pristine AlN(10-10), C atom (bonded to 3 H and Ga, and to Al of the surface) of intact adsorbed GaMe3, θ = 1.08 nm⁻² | r²SCAN+rVV10 (remark: partly dissociated, with a bond stretched by over 18%; at best metastable, as a reacted form is lower) | smallest bonded C–H distance 1.09 Å | longest C-H bond distance 1.10 Å | C-Ga bond distance 2.38 Å | C–Al(surf) bond length 2.06 Å | vertical offset Δz from the highest non-H atom of the pre-adsorption surface 2.1 Å
gas-phase dissociation PCl2(NEt2)⁻ → PCl(NEt2)⁻ + Cl | ωB97M-V//ωB97X-D3(BJ) (remark: not checked against measurements) | dissociation energy at 0 K 3.08 eV
cubic rhodium silicide (P213), free-standing wire, 0.44 nm across and running along [110],, Rh4Si4 per period, 8 atoms in total | r2SCAN | fraction of bulk bonds broken in the ideal cut (bond cutoff 2.98 Å) 60 % | fraction of undercoordinated atoms in the ideal bulk-cut structure 100 %
Si0.5Ge0.5(100), with OH on each dimer's Si and H on its Ge, on alternate sides of the row, reaction Ge-H* + SiMe3(NMe2) → Ge-SiMe3* + HNMe2 (SiMe3(NMe2) = (dimethylamino)trimethylsilane), slab cell with a surface area of 1.22 nm² | ωB97M-V//r²SCAN+rVV10 (remark: not checked against measurements; one random arrangement of the alloy) | reaction energy from the separated reactants to the adsorbed products -0.74 eV | reaction energy to the fully separated products, referenced to the separated reactants -0.04 eV | desorption energy E_des of the gas-phase product 0.70 eV
diamond (carbon), B interstitial | DD-RSH-CAM (remark: a lower state may be missing; the guest may have taken a host atom's site; this method missed its lab check) | transition level ε(+1/0) measured from the VBM 1.48 eV | transition level ε(+1/0) measured down from the CBM 4.08 eV | transition level ε(0/-1) measured from the VBM 2.72 eV | transition level ε(0/-1) measured down from the CBM 2.83 eV | transition level ε(-1/-2) measured from the VBM 5.16 eV | transition level ε(-1/-2) measured down from the CBM 0.40 eV
orthorhombic disilicon dinitride oxide (Cmc21), diffusion of interstitial H, path: the lowest for long-range travel along one line, charge -1 | HSE06 (remark: a rival form or path lies close; not checked against measurements) | migration volume (positive if pressure raises the barrier) -4.2 Å³ | dE_m/dε for in-plane biaxial strain, (001) plane (ε > 0 in tension) 87 meV/% | dE_m/dε (uniaxial stress ∥ [100], tensile ε > 0) 74 meV/%
an O vacancy in amorphous In-Ga-Zn oxide (In:Ga:Zn = 1:1:4), 156-atom sample no. 2 | HISS + transition-state theory with r²SCAN prefactors (remark: a learned potential made the glass; not checked against measurements; corrected for the glass's own relaxation) | E_a(D) of the defect (q = +2, 100–400 °C) 1.91 eV | log10 of the diffusion prefactor in cm²/s (charge +2, 100 to 400 °C) 1.0
cubic iridium (Fm-3m), Au_Ir at the unstable stacking fault along the 1/6[11-2] slip path on (111) | r2SCAN (remark: not checked against measurements) | segregation energy at the site closest to the fault plane (negative = bound) -0.334 eV | change in fault energy per 1% of sites, estimated for a dilute random solid solution -11.2 mJ/m²
interstitial H near the interface of amorphous HfO2 on amorphous In3GaZn2O8, 3.0 Å into the amorphous In3GaZn2O8 from interface 1, bonded to 1 O at charge +1, bonded to 1 Ga + 1 In at charge -1 | HSE06 (remark: one site in one model; shallow levels aren't counted) | most stable charge state over the full E_F range of the a-In3GaZn2O8 bandgap 1 e
the reaction CH2OH* → CHOH* + H* on Mo(111) | rev-vdW-DF2 (remark: not checked against measurements) | ΔE_r (each adsorbed species calculated separately) -0.02 eV
N–Lu pair (neutral atoms, isolated), lowest-energy state found, classical scattering from the repulsive branch, N incident on Lu at rest, as a function of laboratory energy | scalar-relativistic r²SCAN (remark: not checked against measurements) | cross-section for nuclear stopping at an energy of 108 eV 38.4 eV Å² | cross-section for nuclear stopping at an energy of 324 eV 72.0 eV Å² | cross-section for nuclear stopping at an energy of 1080 eV 124 eV Å² | cross-section for nuclear stopping at an energy of 3240 eV 177 eV Å²
gas-phase dissociative electron attachment e⁻ + Me2C=CH2 → CH3C(CH)CH3 + H⁻, parent molecule: isobutene | B2GP-PLYP-D3(BJ)//ωB97X-D3(BJ) (remark: not checked against measurements) | E_th (thermochemical, 0 K) 4.21 eV